Simulation summary

formula  symmetry  case  method  calculated width of the largest electronic gap close to E_F [eV]  calculated energy separation between the highest filled and lowest empty states [eV]
rubidium vanadium fluoride (Rb2VF4)  I4/mmm, no. 139  Ba_Rb, 1 in 8  DSH  5.090  0.000
silver lead tin chloride (Ag2PbSnCl6)  R3, no. 146  Zn_Ag (site 2 of 2), 25% Zn  DD-PBE0  3.424  0.000